Simulation summary

RuTiTaHfO8 [P-1] / PBEsol / net magnetic moment μ 0.1 μB per atom
Fe3Co2Ni [Cmmm], (010) surface, 17.5 Å film / PBE / net magnetic moment μ 2.1 μB per atom
Au5Mn2 [C2/m], (1 0 0) face, film thickness 13.5 Å / LDA / net magnetic moment μ 1.2 μB per atom
CrMoSi2 [P21] / PBEsol (remark: doubtful) / net magnetic moment μ 0.3 μB per atom
Fe2PtPd [I4/mmm], (100) surface, 5.7 Å film / PBE / net magnetic moment μ 1.8 μB per atom
cobalt metal [Fm-3m], (0 0 1) face, film thickness 13.9 Å / r2SCAN / net magnetic moment μ 1.8 μB per atom
FeCo [P21/m] / AM05 / net magnetic moment μ 2.2 μB per atom [observed: FeCo (ordered CsCl type, Pm-3m): saturation moment per atom 2.5 μB (298 K, atomically ordered, approximate value)]
MnBi2Te4 [R-3m], sheet, 2 layers / PBE+U / net magnetic moment μ 0.7 μB per atom